{"compound": "reaction RuH2(PF3)4(g) + 4 N2O(g) → Ru(s) + 4 POF3(g) + H2(g) + 4 N2(g)", "method": "rev-vdW-DF2", "remark": "this method missed its lab check, putting depositions too far uphill", "reaction energy from total electronic energies [eV]": -10.06, "ΔG_rxn (200 °C, each gas at 1 bar) [eV]": -12.88, "ΔG_rxn (300 °C, each gas at 1 bar) [eV]": -13.41, "ΔG_rxn (400 °C, each gas at 1 bar) [eV]": -13.94}
{"compound": "reaction 3 MoO2Br2(g) → Mo(s) + 2 MoOBr3(g) + 2 O2(g)", "method": "rev-vdW-DF2", "remark": "this method missed its lab check, putting depositions too far uphill", "reaction energy from total electronic energies [eV]": 10.22, "ΔG_rxn (200 °C, each gas at 1 bar) [eV]": 9.31, "ΔG_rxn (300 °C, each gas at 1 bar) [eV]": 9.13, "ΔG_rxn (400 °C, each gas at 1 bar) [eV]": 8.95}